Compound & Space group & System & Method & Result \\
\hline
La$_4$N$_2$O$_3$ & Pnnm, orthorhombic & - & r2SCAN+D3(BJ)-ATM & lowest Γ-point phonon frequency excluding acoustic modes (imaginary reported as negative) 26.32 1/cm \\
PdPt3Si4 & Amm2 & +2% uniaxial strain along [010] & r2SCAN & calculated band-gap energy 0.00 eV \\
ZrBeSi & P6$_3$/mmc, hexagonal & -3% (11-20) biaxial strain & PBEsol & ε$_⊥$ (normal to the (11-20) plane) 1.313 % \\
MgAgAl$_2$ & P-6m2, hexagonal & 6 GPa & PBE & ρ 3.669 g/cm^3; average distance from each atom to its closest neighbor 2.496 Å; ⟨d⟩ from the Al site to its 2 NNs 2.384 Å \\
As$_8$Te$_9$ & R-3m, rhombohedral & -1.5% (0001) biaxial strain & PBE+D3(BJ) & a-axis lattice constant 3.966 Å; lattice parameter c 96.48 Å; ρ 6.624 g/cm^3; average distance from each atom to its closest neighbor 2.813 Å; minimum distance from As to its nearest neighbors 2.613 Å; longest As bond length in the first coordination shell 2.952 Å \\
ZrRuGe$_2$Si$_2$ & C2, monoclinic & -2% [010] uniaxial strain & PBEsol & calculated band-gap energy 0.00 eV \\
NaSmS$_2$ & P4/mmm, tetragonal & - & PET-OMat-S (machine-learned potential) & formation energy per atom -1.72 eV/atom \\
P2Se3 & P21/c & -1.2% uniaxial strain along [100] & PBE+D3(BJ) & E$_{strained}$ − E$_{unstrained}$ 0.957 meV/atom; uniaxial stress σ (positive in tension) -0.855 GPa \\